Formula & Space group & Case & Theory & Remark & Isotropic ¹¹⁹Sn hyperfine coupling constant A$_{iso}$ [MHz] & Anisotropic ¹¹⁹Sn hyperfine coupling constant b (A∥ = a + 2b) [MHz] \\
\hline
rutile SnO2 & P42/mnm & Co on Sn's site, charge 0, spin 1/2, about D2h symmetry, nucleus: Sn with 6 O at 2.06 to 2.07 Å, 5.74 Å from the atom with the most spin, mean of 8 alike & HSE06 & the isotropic part lacks core polarization & -3.91 & -0.11 \\